Calculated properties

[rev-vdW-DF2//r²SCAN+rVV10] methylated a-SiO2 representing SiOCH, with surface densities of 2.8 nm⁻² for Si-CH3 and 1.4 nm⁻² for OH, reaction Mo(cht)(CO)3 → Mo(cht)(CO)2* + CO (Mo(cht)(CO)3 = tricarbonyl(cycloheptatriene)molybdenum), 1.45 nm² cell (remark: r2SCAN+rVV10 missed its lab check on barriers; one patch of a glass that a learned potential made; the slab may have a lower form): ETS − EIS, with the adsorbed state as initial state (IS) = 1.76 eV, transition-state energy relative to the separated reactants = 1.03 eV